Calculated properties

monoclinic zirconia (#14), substitutional N on the O site paired with substitutional N on the O site, charge -1, spin 1/2, on the O site with 4 Zr at a mean 2.21 Å and the O site with 4 Zr at a mean 2.21 Å, about Ci symmetry, nucleus: Zr with 5 O at 2.07 to 2.30 Å and 2 N at 2.12 to 2.26 Å, 2.12 Å from the atom with the most spin, mean of 2 alike
functional: HSE
remark: this charge is never the stable one; the isotropic part is numerically unsure by about 3 MHz; the isotropic part lacks core polarization
A(⁹¹Zr) principal value (smallest in magnitude): 5.13 MHz
intermediate-magnitude principal value of the ⁹¹Zr hyperfine tensor: 14.1 MHz
largest-magnitude principal value of the ⁹¹Zr hyperfine tensor: 14.5 MHz